Computed values

| compound | system | functional | CQ(⁶⁹Ga) [MHz] | net unpaired spin inside the atomic Voronoi polyhedron [electrons] |
|---|---|---|---|---|
| hexagonal GaN | Ge_N center, charge 0, spin 1/2, about C1 symmetry, nucleus: Ga with 3 N at 1.95 Å and 1 Ge at 2.24 Å, 2.24 Å from the atom with the most spin | PBEsol on HSE06 geometries | -11.2 | 0.004 |